When Nb3VN4 [P63/mmc] is calculated with r²SCAN, the volume is 10.5 Å³/atom. When W2Te3 [P21/m, #11] is calculated with r2SCAN+rVV10, the volume is 25.3 Å³/atom. We ran r²SCAN on Cu5AlSi [C2/m, #12] and found that its volume is 12.2 Å³/atom. We ran r²SCAN on CoPdGe [Pnma] and found that its volume is 13.4 Å³/atom. We ran r2SCAN+U on Sc2GaTiO6 [Pna21, #33] and found that its volume is 11.6 Å³/atom. We ran r²SCAN on TaSiO4 [Pnma, #62] and found that its volume is 11.5 Å³/atom. When CuFe5O8 [F-43m, #216] is calculated with r2SCAN+U+rVV10, the volume is 10.7 Å³/atom. When TaMoFe4 [F-43m, #216] is calculated with r²SCAN, the volume is 13.2 Å³/atom. We ran r2SCAN+rVV10 on PtTiF7 [P-1, #2] and found that its volume is 13.4 Å³/atom. When Mg4HfN4 [Pnnm] is calculated with r2SCAN+rVV10, the volume is 12.2 Å³/atom. When Co3C2 [P-3m1] is calculated with r²SCAN, the volume is 10.4 Å³/atom. We ran r2SCAN+rVV10 on Lu2HgSiO6 [P-1, #2] and found that its volume is 12.9 Å³/atom.